Computed values

- orthorhombic Cs₂PdS₂ (space group Immm), (0 1 0) slab, 18.4 Å slab: HSE06 average nearest-neighbor distance ⟨dNN⟩ 2.797 angstrom, slab thickness d between the centres of the outermost atoms 17.73 angstrom, minimum interatomic distance 2.385 angstrom
- Mo2Se3Te (space group P2/m), sheet, 2 layers: LDA ionization potential (IP) 4.91 eV
- cubic ScAu₂Al (space group Fm-3m), (1 1 0) slab, 11.5 Å slab: HSE06 (remark: doubtful: it includes the strain energy of another functional's geometry) γ_surf 1.21 J/m^2
- trigonal NiRhF₆ (space group P312), neutral fluorine self-interstitial (Fᵢ), 24-site supercell, all Δμ = 0 relative to the elemental phases: HSE06 (remark: doubtful: it includes the strain energy of another functional's geometry) formation energy 2.32 eV
- La₂Sn₂O₇ pyrochlore, cadmium-on-tin substitution (Cd_Sn), 1 of 8 replaced: HSE06 a 10.73 angstrom, ⟨dNN⟩ (dopant site, 6-fold coordination) 2.187 angstrom, ΔV/V (per-atom volumes) 0.799 %
- orthorhombic WCo₅Pt₆ (space group Cmmm), (0 1 0) slab, 17.0 Å slab: PBEsol net magnetization 0.74 μB/atom
- Ir₂In₅, film with its surfaces parallel to the (001) planes, roughly 11 Å in thickness, outermost In sites occupied by Ga: HSE06 calculated band gap 0.00 eV
- monoclinic BaN₃Cl (space group P2₁/m), (0 1 0) slab, 6.7 Å slab: BEEF-vdW conduction band minimum below the vacuum level 1.95 eV
- orthorhombic Tl₂Cu₂SnSe₄ (space group Fmm2), (1 1 0) slab, 12.0 Å slab: PBEsol γ_surf 0.18 J/m^2
- tetragonal ZrPt₆Ag (space group P4/mmm): LDA (VWN) N(E) within ~0.4 eV of EF 0.787 states/eV per atom
- KNa2H3Cl6 (space group C2/m): PET-OMAD-S (machine-learned potential) E_form -1.23 eV/atom
- orthorhombic KCd₂F₅ (space group Immm), oxygen-on-fluorine substitution (O_F) (3-fold site), 1 of 20 replaced: SevenNet-0+D3(BJ) (machine-learned potential) substitutional energy 3.31 eV